DFT results

compound, symmetry, method, V/N [A^3/atom]
AgMg2GaS4, I-42m, r2SCAN+rVV10, 22